Formula; System; Functional; Normal stress (at 0% strain) [GPa]; Normal stress (at 3% strain) [GPa]; Normal stress (at 6% strain) [GPa]; Normal stress (at 9% strain) [GPa]
Te substituting for Cu at the Σ9 (221)[1-10] symmetric tilt grain boundary in fcc Cu; one Te atom per 0.39 nm² of boundary, pulled along its normal at 0 K with the lateral lattice held, 80-site bicrystal 5.1 Å across at its narrowest with boundaries 12 Å apart, strain counted from the clean bicrystal's length, tension positive; PBEsol; -6.1; 0.5; 5.7; 9.7